MoW3S8 (Imm2) by optB88-vdW (remark: doubtful) -> m<sub>e</sub>* 0.55 m0
monoclinic YScGa<sub>4</sub>N<sub>6</sub> (Cm, monoclinic), (100) plane strained biaxially by -1.6% by r²SCAN -> m<sub>e</sub>* 0.71 m0